Computed values

[GGA-PBEsol] H2LiPd2 in I4/mmm: electron-phonon-coupling-weighted log-average phonon energy = 35.3 meV, clean-limit London penetration depth = 42 nm, clean-limit coherence length = 4968 nm, relative width of the superconducting gap distribution on the Fermi surface = 160 %, twice the first moment of the Eliashberg function α²F(ω) = 1506 meV²
[r2SCANh] As2K2O6Th in R-3m: total magnetic moment per atom = 0.0 Bohr magnetons per atom
[r2SCAN meta-GGA] CaFe4Sb12 in Im-3: heat of formation = -0.1 eV atom⁻¹
[a sum over the Fermi surface (r2SCAN on LDA's structure, without spin-orbit coupling)] Cs2PdSn6 in P-62m: resistivity–mean free path product along the least favorable axis = 84.3 10⁻¹⁶ Ω m², transport spin polarization (negative if minority spins dominate) = 0.0 %
[r2SCAN meta-GGA] BePdS2 in P-4m2: calculated band gap = 0.9 eV
[r2SCAN+rVV10] CIrY in P4/mmm: atomic volume = 16 Å^3/atom
[PBEsol, fully quasi-harmonic] ScZr in Pmmn: fully quasi-harmonic average linear thermal expansivity at 300 K using the PBEsol functional = 6.9 ppm/K
[r2SCAN+rVV10] LiP2SbSe6 in P-31c: atomic volume = 25 Å^3/atom